Crystal & Space group & Method & Result \\
\hline
Fe1 H6 Li4 & Im$\bar{3}$m & r2SCAN with spin–orbit coupling & r2SCAN gap with the coupling 2.03 eV \\
Ge2 Ir1 Mg4 Ru1 & P$\bar{6}$m2 & DFT-r2SCAN & mean Bader charge (Mg) 1.53 e; mean Bader charge (Ru) -2.49 e; mean Bader charge (Ir) -2.79 e; mean Bader charge (Ge) -0.43 e \\